Simulation summary

[PBEsol] Ga3InAsSb3 (R3m), -3% (0001) biaxial strain: lowest optical phonon at the zone centre (negative if imaginary) = 28.49 cm⁻¹
[rVV10] TaFeTeSe2 (Pm) (remark: not the ground state): energy of mixing from FeTaTe3 and FeTaSe3 in the P21/m structure = 7.097 meV/atom, Poisson's ratio (Hill average) = 0.269
[HSE06] Nb3GaC2 (niobium gallium carbide) (P63/mmc): volume = 13.2 Å³ per atom
[HSE06] TiSi3O8 (P-4): density = 2.062 g/cm³, mean distance to the nearest neighbour = 1.628 Å, lattice constant a = 5.230 Å, lattice constant c = 7.656 Å, mean distance from the Ti site to its 4 nearest neighbours = 1.785 Å
[HSE06] WCrB2 (Amm2) (remark: without LO-TO splitting): top optical phonon = 790 cm⁻¹
[vdW-DF3-opt1] CuZnGe (copper zinc germanide) (F-43m): computed band gap = 0.00 eV
[PBEsol+DMFT] CaRhN (calcium rhodium nitride) (P4/mmm): largest lasting moment of a d shell in the paramagnet = 0.067 μB, largest instantaneous moment of a d shell = 1.228 μB, mass enhancement of the quasiparticles = 1.116
[LDA] LaPdGaN (lanthanum palladium gallium nitride) (P4/nmm): energy of formation = -1.12 eV per atom
[LDA] MgCd2HgO4 (Cmmm) (remark: doubtful: it includes the strain energy of another functional's geometry): energy of mixing from MgCd3O4 and MgHg3O4 in the Cmmm structure = -6.140 meV/atom
[HSE12s] intermetallic MgYAu4 (F-43m): density of states within about 0.2 eV of the Fermi level = 0.500 states/eV per atom
[LDA] Cu3SbS2Te2 (Cmm2), with the lattice vectors of Cu3VS2Te2: density of states within about 0.2 eV of the Fermi level = 0.248 states/eV per atom
[PBEsol] SrPdH4 (strontium palladium hydride) (Immm), under +1.5% shear between [001] and [100]: energy relative to the unstrained cell = 0.102 meV/atom, shear stress = 0.185 GPa